First-principles data

| Formula | Space group | Theory | Result |
|---|---|---|---|
| Cr2NaK3Cl9 | P-3m1, no. 164 | r²SCAN+U+rVV10 | magnetization 0.22 T |
| Mn2Na2SiSe6 | C2/m, no. 12 | r²SCAN | magnetization 0.38 T; spin polarization P at the Fermi energy 100 % |